MgNiC2O6 (R-3) by MACE-MPA-0 (machine-learned potential) -> mean atomic volume 9.4 A^3/atom